Computed values

wurtzite ZnS [P6_3mc, no. 186] | DFT (r2SCAN) | computed E_g: 2.79 eV; vs measured: band gap = 3.91 eV (2H, 2 K, gap at Gamma)
Rh4S3OCl4 [P3m1, no. 156] | DFT (LDA) | computed E_g: 0.74 eV